{"formula": "thortveitite (Sc₂Si₂O₇)", "sg": "#12", "case": "In incorporated on the Si sublattice, 1 of 8 replaced", "xc": "DD-PBE0", "calculated largest spacing between adjacent energy levels near the Fermi level [eV]": 5.455, "calculated E_LUMO − E_HOMO [eV]": 1.463, "net spin magnetization integrated over the cell [Bohr magnetons]": 1, "maximum site-projected spin moment [Bohr magnetons]": 0.617}
{"formula": "GaAl7As4Sb4", "sg": "R3m", "case": "S substituting for Sb (site 2 of 4), 1 in 12", "xc": "HSE06", "calculated largest spacing between adjacent energy levels near the Fermi level [eV]": 0.770, "calculated E_LUMO − E_HOMO [eV]": 0.000}
{"formula": "NbSe₂ICl", "sg": "#2", "case": "neutral Se monovacancy (site 2 of 2), 30 atoms per supercell", "xc": "r2SCAN+D3(BJ)", "calculated largest spacing between adjacent energy levels near the Fermi level [eV]": 1.183, "calculated E_LUMO − E_HOMO [eV]": 1.183}
{"formula": "SrSnO₃", "sg": "#167", "xc": "HSE12s", "calculated largest spacing between adjacent energy levels near the Fermi level [eV]": 3.843, "calculated E_LUMO − E_HOMO [eV]": 3.843, "experimental value": "SrSnO3 (Pnma): optical gap = 3.88 eV (298 K, direct allowed, undoped sample, UV-visible absorption)"}
{"formula": "HgAl₂Po₄", "sg": "#82", "case": "neutral Hg monovacancy, 35 atoms per supercell", "xc": "PBEsol", "calculated largest spacing between adjacent energy levels near the Fermi level [eV]": 0.349, "calculated E_LUMO − E_HOMO [eV]": 0.000}
{"formula": "Ga₇P₄As₃", "sg": "#44", "case": "Al incorporated on the Ga sublattice (next to 3 As and 1 P), 1 of 14 replaced", "xc": "r2SCAN", "calculated largest spacing between adjacent energy levels near the Fermi level [eV]": 1.594, "calculated E_LUMO − E_HOMO [eV]": 1.594}
{"formula": "Ba₃Hf₂MnO₉", "sg": "#164", "case": "neutral Li in an interstitial position, 30 atoms per supercell", "xc": "BLYP", "remark": "doubtful", "calculated largest spacing between adjacent energy levels near the Fermi level [eV]": 1.528}
{"formula": "GdVO4", "sg": "I41/amd", "case": "Si substituting for O, 12.5% Si", "xc": "HSE06", "remark": "doubtful", "calculated largest spacing between adjacent energy levels near the Fermi level [eV]": 1.632}